First-principles data

CaZn6Ga2 in P4/mmm, #123 | r²SCAN | field gradient Vzz (Ca) 0.92 ×10²¹ V/m² | field gradient's asymmetry (Ca) 0.00 | quadrupole coupling size (Ca) 0.907 MHz | highest NQR line (Ca) 0.194 MHz | field gradient Vzz (Ga) 3.06 ×10²¹ V/m² | field gradient's asymmetry (Ga) 0.00
NaFeIO6 in P312 | r²SCAN | field gradient Vzz (I) -5.91 ×10²¹ V/m² | field gradient's asymmetry (I) 0.84 | quadrupole coupling size (I) 98.3 MHz | highest NQR line (I) 26.7 MHz | field gradient Vzz (O) 12.8 ×10²¹ V/m² | field gradient's asymmetry (O) 0.44
LiMnInI4 in P21/m, #11 | r²SCAN+U+rVV10 | field gradient Vzz (Li) -0.058 ×10²¹ V/m² | field gradient's asymmetry (Li) 0.02 | quadrupole coupling size (Li) 0.056 MHz | highest NQR line (Li) 0.028 MHz | field gradient Vzz (Mn) -2.67 ×10²¹ V/m² | field gradient's asymmetry (Mn) 0.11
C3H12Ag2Br2N6S3 in P2/c, #13 | r²SCAN+rVV10 | field gradient Vzz (Ag) -9.99 ×10²¹ V/m² | field gradient's asymmetry (Ag) 0.66 | field gradient Vzz (Br) 14.1 ×10²¹ V/m² | field gradient's asymmetry (Br) 0.50 | quadrupole coupling size (Br) 105 MHz | highest NQR line (Br) 54.8 MHz
Y2W2Si2C in C2/m, #12 | r²SCAN | field gradient Vzz (Y) 2.22 ×10²¹ V/m² | field gradient's asymmetry (Y) 0.12 | field gradient Vzz (W) -27.7 ×10²¹ V/m² | field gradient's asymmetry (W) 0.32 | field gradient Vzz (Si) 2.50 ×10²¹ V/m² | field gradient's asymmetry (Si) 0.66
Mn2PdO6 in P-31m, #162 | r²SCAN+U+rVV10 | field gradient Vzz (Mn) 2.12 ×10²¹ V/m² | field gradient's asymmetry (Mn) 0.00 | quadrupole coupling size (Mn) 17.0 MHz | highest NQR line (Mn) 5.09 MHz | field gradient Vzz (O) 6.23 ×10²¹ V/m² | field gradient's asymmetry (O) 0.83
NaInPaBr6 in P-31c, #163 | r²SCAN+rVV10 | field gradient Vzz (Na) 0.057 ×10²¹ V/m² | field gradient's asymmetry (Na) 0.00 | quadrupole coupling size (Na) 0.144 MHz | highest NQR line (Na) 0.072 MHz | field gradient Vzz (In) 0.43 ×10²¹ V/m² | field gradient's asymmetry (In) 0.00
C8H6O4S2W in P-1, #2 | r²SCAN+rVV10 | field gradient Vzz (W) 25.3 ×10²¹ V/m² | field gradient's asymmetry (W) 0.54